Within transition-state theory on RPBE with r²SCAN+rVV10's prefactor, a single Ti atom adsorbed at an A-type, square-microfaceted step of Mg(0001) (remark: the same calculation in r2SCAN+rVV10 missed its lab check on barriers; the adatom is metastable, as it's lower once it enters or rearranges the surface; the prefactor is assumed, and may be tenfold off; only a scale, as the barrier is under 3 kT) is found to have a single-path rate of adatom descent at the step via atomic exchange at 25 °C of 1.9e+12 s⁻¹, a single-path rate of adatom descent at the step via atomic exchange at 100 °C of 1.9e+12 s⁻¹, a single-path rate of adatom descent at the step via atomic exchange at 250 °C of 1.9e+12 s⁻¹ and a single-path rate of adatom descent at the step via atomic exchange at 400 °C of 1.9e+12 s⁻¹. Within transition-state theory on r²SCAN+rVV10, Al/Al(111), single adatom at an A-type step with alternating Al and Bi edge atoms (remark: this method missed its lab check on barriers; the adatom is metastable, as it's lower once it enters or rearranges the surface; the added element's arrangement is assumed; the prefactor is assumed, and may be tenfold off; only a scale, as the barrier is under 3 kT) is found to have a single-path rate of adatom descent at the step via atomic exchange at 25 °C of 2e+12 s⁻¹, a single-path rate of adatom descent at the step via atomic exchange at 100 °C of 2.2e+12 s⁻¹, a single-path rate of adatom descent at the step via atomic exchange at 250 °C of 2.6e+12 s⁻¹ and a single-path rate of adatom descent at the step via atomic exchange at 400 °C of 2.8e+12 s⁻¹. Within transition-state theory on RPBE with PBEsol's prefactor, a single Mn atom adsorbed at an A-type, square-microfaceted step of Hf(0001) (remark: the same calculation in r2SCAN+rVV10 missed its lab check on barriers; functionals disagree on its spin; the slab's magnetism may be an artefact; the prefactor is assumed, and may be tenfold off) is found to have a single-path rate of adatom descent at the step via atomic exchange at 25 °C of 0.0034 s⁻¹, a single-path rate of adatom descent at the step via atomic exchange at 100 °C of 3.0 s⁻¹, a single-path rate of adatom descent at the step via atomic exchange at 250 °C of 6900 s⁻¹ and a single-path rate of adatom descent at the step via atomic exchange at 400 °C of 510000 s⁻¹. a single W adatom at a close-packed step of Pt(100) was studied in transition-state theory on PBEsol with r²SCAN+rVV10's prefactor (remark: the same calculation in r2SCAN+rVV10 missed its lab check on barriers; the adatom is metastable, as it's lower once it enters or rearranges the surface; the prefactor is assumed, and may be tenfold off; only a scale, as the barrier is under 3 kT), where its single-path rate of adatom descent at the step via atomic exchange at 250 °C equals 2.1e+11 s⁻¹ and its single-path rate of adatom descent at the step via atomic exchange at 400 °C equals 3.9e+11 s⁻¹. Within transition-state theory on RPBE, a single Hf adatom at a close-packed step of Ni(100) (remark: the same calculation in r2SCAN+rVV10 missed its lab check on barriers; the adatom is metastable, as it's lower once it enters or rearranges the surface; the prefactor is assumed, and may be tenfold off) is found to have a single-path rate of adatom descent at the step via atomic exchange at 25 °C of 1400 s⁻¹, a single-path rate of adatom descent at the step via atomic exchange at 100 °C of 94000 s⁻¹, a single-path rate of adatom descent at the step via atomic exchange at 250 °C of 1.1e+07 s⁻¹ and a single-path rate of adatom descent at the step via atomic exchange at 400 °C of 1.6e+08 s⁻¹. a single Mg adatom at a close-packed step of Ag(100) was studied in transition-state theory on PBEsol with r²SCAN+rVV10's prefactor (remark: the same calculation in r2SCAN+rVV10 missed its lab check on barriers; the prefactor is assumed, and may be tenfold off), where its single-path rate of adatom descent at the step via atomic exchange at 25 °C equals 260000 s⁻¹, its single-path rate of adatom descent at the step via atomic exchange at 100 °C equals 7.4e+06 s⁻¹, its single-path rate of adatom descent at the step via atomic exchange at 250 °C equals 3.4e+08 s⁻¹ and its single-path rate of adatom descent at the step via atomic exchange at 400 °C equals 2.9e+09 s⁻¹. Within transition-state theory on r²SCAN+rVV10 with PBEsol's prefactor, a single Zn adatom at an A step (with a square microfacet) of Rh(111) (remark: this method missed its lab check on barriers; the slab's magnetism may be an artefact; the prefactor is assumed, and may be tenfold off) is found to have a single-path rate of adatom descent at the step via atomic exchange at 25 °C of 2.3 s⁻¹, a single-path rate of adatom descent at the step via atomic exchange at 100 °C of 570 s⁻¹, a single-path rate of adatom descent at the step via atomic exchange at 250 °C of 310000 s⁻¹ and a single-path rate of adatom descent at the step via atomic exchange at 400 °C of 1e+07 s⁻¹. a single Pd atom adsorbed at an A-type, square-microfaceted step of Ti(0001) was studied in transition-state theory on RPBE with PBEsol's prefactor (remark: the same calculation in r2SCAN+rVV10 missed its lab check on barriers; the prefactor is assumed, and may be tenfold off), where its single-path rate of adatom descent at the step via atomic exchange at 25 °C equals 46 s⁻¹, its single-path rate of adatom descent at the step via atomic exchange at 100 °C equals 6500 s⁻¹, its single-path rate of adatom descent at the step via atomic exchange at 250 °C equals 1.8e+06 s⁻¹ and its single-path rate of adatom descent at the step via atomic exchange at 400 °C equals 4.1e+07 s⁻¹. a single Mn adatom at a close-packed step of V(110) was studied in transition-state theory on r²SCAN+rVV10 with PBEsol's prefactor (remark: this method missed its lab check on barriers; the program warned about an electronic state; functionals disagree on its spin; the prefactor is assumed, and may be tenfold off), where its single-path rate of adatom descent at the step via atomic exchange at 25 °C equals 48000 s⁻¹, its single-path rate of adatom descent at the step via atomic exchange at 100 °C equals 1.7e+06 s⁻¹, its single-path rate of adatom descent at the step via atomic exchange at 250 °C equals 9.5e+07 s⁻¹ and its single-path rate of adatom descent at the step via atomic exchange at 400 °C equals 8.9e+08 s⁻¹.